First-principles data

compound, symmetry, functional, remark, result
Zn-kapellasite (Cu₃Zn(OH)₆Cl₂), -, r2SCAN+rVV10, the magnetic order is undecided, maximum local magnetic moment 0.70 Bohr magnetons; saturation magnetization 0.18 T; ferromagnetic stabilization energy relative to the lowest competing magnetic order 0.0 meV per magnetic atom
orthorhombic MnNi₄P, Cmcm, r2SCAN, -, maximum local magnetic moment 3.48 Bohr magnetons; saturation magnetization 0.83 T; abs(P(EF)) 45 %; ferromagnetic stabilization energy relative to the lowest competing magnetic order 25 meV per magnetic atom
FeScF6, R-3, r2SCAN+U, -, maximum local magnetic moment 4.12 Bohr magnetons; saturation magnetization 0.00 T; ferromagnetic stabilization energy relative to the lowest competing magnetic order -2.1 meV per magnetic atom
monoclinic LiMnTiO₄, C2/c, r2SCAN+U, -, maximum local magnetic moment 3.31 Bohr magnetons; saturation magnetization 0.00 T; ferromagnetic stabilization energy relative to the lowest competing magnetic order -15 meV per magnetic atom
trigonal LiSrVF₆, P3̄1c, r2SCAN+U, the magnetic order is undecided, maximum local magnetic moment 1.54 Bohr magnetons; saturation magnetization 0.19 T; ferromagnetic stabilization energy relative to the lowest competing magnetic order 0.0 meV per magnetic atom
NiFe3O6, R3, r2SCAN+U, the magnetic order is undecided, maximum local magnetic moment 3.89 Bohr magnetons; saturation magnetization 0.23 T; abs(P(EF)) 100 %; ferromagnetic stabilization energy relative to the lowest competing magnetic order -141 meV per magnetic atom
monoclinic NiCrO(AsO₄), C2/c, HSE06, -, maximum local magnetic moment 2.46 Bohr magnetons; saturation magnetization 0.13 T; ferromagnetic stabilization energy relative to the lowest competing magnetic order -11 meV per magnetic atom
tetragonal CuMn₂O₄ (copper manganite), I4₁/amd, r2SCAN, -, maximum local magnetic moment 2.98 Bohr magnetons; saturation magnetization 0.00 T; abs(P(EF)) 0.0 %
Cs3Ni2F7, Cmmm, r2SCAN+U, -, maximum local magnetic moment 1.74 Bohr magnetons; saturation magnetization 0.00 T; ferromagnetic stabilization energy relative to the lowest competing magnetic order -33.9 meV per magnetic atom
LaYSi2, I41md, r2SCAN, -, maximum local magnetic moment 0.09 Bohr magnetons; saturation magnetization 0.06 T; abs(P(EF)) 12 %; ferromagnetic stabilization energy relative to the lowest competing magnetic order 6 meV per magnetic atom
trigonal BaCo₂O₃(CO₃), P3̄, r2SCAN+U, -, maximum local magnetic moment 2.63 Bohr magnetons; saturation magnetization 0.00 T; ferromagnetic stabilization energy relative to the lowest competing magnetic order -7 meV per magnetic atom
CsMnCr(CN)6, F-43m, r2SCAN, -, maximum local magnetic moment 4.20 Bohr magnetons; saturation magnetization 0.07 T; ferromagnetic stabilization energy relative to the lowest competing magnetic order -42 meV per magnetic atom
orthorhombic CrAsS, Pmn2₁, r2SCAN, -, maximum local magnetic moment 2.80 Bohr magnetons; saturation magnetization 0.65 T; ferromagnetic stabilization energy relative to the lowest competing magnetic order 9.6 meV per magnetic atom
monoclinic Zn₃Fe₃O₈, C2/m, r2SCAN+U, the magnetic order is undecided, maximum local magnetic moment 3.93 Bohr magnetons; saturation magnetization 0.00 T; abs(P(EF)) 0.0 %; ferromagnetic stabilization energy relative to the lowest competing magnetic order -2 meV per magnetic atom
orthorhombic Cs₄InCrCl₈, Cmmm, r2SCAN+U, -, maximum local magnetic moment 2.97 Bohr magnetons; saturation magnetization 0.00 T; ferromagnetic stabilization energy relative to the lowest competing magnetic order -26.8 meV per magnetic atom
CsWCl4, Cmcm, r2SCAN+U+rVV10, -, maximum local magnetic moment 1.87 Bohr magnetons; saturation magnetization 0.00 T; ferromagnetic stabilization energy relative to the lowest competing magnetic order -63 meV per magnetic atom
CoSeS, Pmn21, r2SCAN, -, maximum local magnetic moment 1.09 Bohr magnetons; saturation magnetization 0.24 T; abs(P(EF)) 100 %; ferromagnetic stabilization energy relative to the lowest competing magnetic order 63 meV per magnetic atom
orthorhombic Fe₃O₅, Cmcm, r2SCAN+U, -, maximum local magnetic moment 3.87 Bohr magnetons; saturation magnetization 0.00 T; abs(P(EF)) 0.0 %; ferromagnetic stabilization energy relative to the lowest competing magnetic order -132 meV per magnetic atom
orthorhombic KFe₂OF₅, Immm, r2SCAN+U, -, maximum local magnetic moment 3.82 Bohr magnetons; saturation magnetization 0.00 T; ferromagnetic stabilization energy relative to the lowest competing magnetic order -241.4 meV per magnetic atom
monoclinic LiMnFeF₆, P2₁, r2SCAN+U, -, maximum local magnetic moment 4.15 Bohr magnetons; saturation magnetization 0.00 T; ferromagnetic stabilization energy relative to the lowest competing magnetic order -94 meV per magnetic atom
MnCrAsO6, P-421m, r2SCAN+U, -, maximum local magnetic moment 2.50 Bohr magnetons; saturation magnetization 0.00 T; ferromagnetic stabilization energy relative to the lowest competing magnetic order -25.4 meV per magnetic atom
hexagonal NiMo₂O₇, P6₃/mmc, r2SCAN+U, the magnetic order is undecided, maximum local magnetic moment 1.72 Bohr magnetons; saturation magnetization 0.11 T; ferromagnetic stabilization energy relative to the lowest competing magnetic order 0.0 meV per magnetic atom
triclinic MgCoB₂O₅, P1̄, r2SCAN+U, -, maximum local magnetic moment 2.58 Bohr magnetons; saturation magnetization 0.00 T; ferromagnetic stabilization energy relative to the lowest competing magnetic order -1 meV per magnetic atom
MnVF4, Cmmm, r2SCAN+U, -, maximum local magnetic moment 4.26 Bohr magnetons; saturation magnetization 0.30 T; ferromagnetic stabilization energy relative to the lowest competing magnetic order -9 meV per magnetic atom